Computed values

* the reaction HCHO* → HCO* + H* on Mo(110) precovered with 1.1 PhMe per nm², 1.75 nm² cell: r2SCAN+rVV10//rev-vdW-DF2 (remark: the same calculation in rev-vdW-DF2 missed its lab check on clean surfaces' barriers; any barrier to entering the layer is left out) energy of the transition state relative to the gas-phase reactant -2.27 eV
* elementary step RuOF$_{4}$* → RuOF$_{3}$* + F* on B-covered Ru(0001) with 23.6 preadsorbed B atoms per nm², supercell area of 1.02 nm²: RPBE//rev-vdW-DF2 (remark: the layer has a lower arrangement that the search missed; the search may have missed a lower arrangement of the layer) energy of the transition state relative to the gas-phase reactant -3.32 eV
* the reaction HCOOH* → HCOO* + H* on Ir(211) precovered with 1.6 (EtCp) per nm², 1.82 nm² cell: r2SCAN+rVV10//rev-vdW-DF2 (remark: the same calculation in rev-vdW-DF2 missed its lab check on clean surfaces' barriers; any barrier to entering the layer is left out) energy of the transition state relative to the gas-phase reactant -1.18 eV
* the reaction Rh(C2H4)2(Cp)* → Rh(C2H4)(Cp)* + C2H4* on Rh(100): r2SCAN+rVV10//rev-vdW-DF2 (remark: the same calculation in rev-vdW-DF2 missed its lab check; an earlier saddle may be higher) energy of the transition state relative to the gas-phase reactant -4.06 eV